compound & symmetry & system & method & remark & substitution energy [eV] \\
\hline
Co2HfSi2 & I4/mmm & Zr substituting for Hf, 1 in 5 & DFT (r2SCAN) & - & -0.29 \\
Cd4Zn3Te7 & R3m & Ag substituting for Cd (site 1 of 4), 1 in 12 & hybrid DFT (HSE06) & - & 1.53 \\
Rh2NiGa3 & P4/mmm & Sn substituting for Ga (14-fold site), 1 in 12 & hybrid DFT (HSE06) & doubtful: it includes the strain energy of another functional's geometry & 1.04 \\
KCuF3 & Pm-3m & Fe substituting for Cu, 1 in 7 & DFT (PBEsol) & doubtful: the cells may be in different spin or electronic states, so their differences needn't come from the stated change & -1.78 \\
Be2SeTe & I-42d & I substituting for Se, 1 in 16 & DFT (r2SCAN) & doubtful & 2.99 \\
V2Se & P4/nmm & Te substituting for Se, 1 in 8 & PET-MAD-S 1.6 (machine-learned potential) & doubtful: it includes the strain energy of another functional's geometry & 1.08 \\
two-layer pseudowollastonite (CaSiO3) & - & Au-on-Si substitution (site 2 of 2), 1/6 substitution & DFT (LDA) & doubtful: it includes the strain energy of another functional's geometry & 11.58 \\
ordered Sr0.5Ca0.5N2 & C2 & Lu-on-Sr substitution, 1/4 substitution & PET-OMat-S (machine-learned potential) & - & -0.38 \\
Fe2O3 & R-3c & Al substituting for Fe, 1 in 16 & r2SCAN+rVV10 & doubtful: the cells may be in different spin or electronic states, so their differences needn't come from the stated change & -4.43 \\
Ti3VC2N2 & P4/mmm & Nb-on-vanadium substitution, 1/4 substitution & r2SCAN+SOC & - & -0.24 \\
Au6AgSn5 & Pm & Mg-on-Ag substitution, 1/4 substitution & SOGGA & doubtful: it includes the strain energy of another functional's geometry & -1.26 \\
TiCrN2 & P-3m1 & Co substituting for Cr (site 2 of 2), 1 in 12 & DFT (r2SCAN) & not the ground state & 1.60 \\
Hf4SnC2Bi & P-6m2 & Al substituting for Sn, 1 in 4 & DFT (LDA) & doubtful: it includes the strain energy of another functional's geometry & 0.40 \\
HfZrPd2Cu2Al2 & P-4m2 & Si substituting for Al (site 1 of 2), 1 in 8 & DFT (r2SCAN) & - & 0.54 \\
delafossite AgInO2 & R-3m & Bi substituting for Ag, 1 in 7 & MS0 & doubtful: it includes the strain energy of another functional's geometry & 0.64 \\
MgCu2GeTe4 & I-42m & Pd-on-Cu substitution, 1/8 substitution & SevenNet-0 (machine-learned potential) & - & -0.34 \\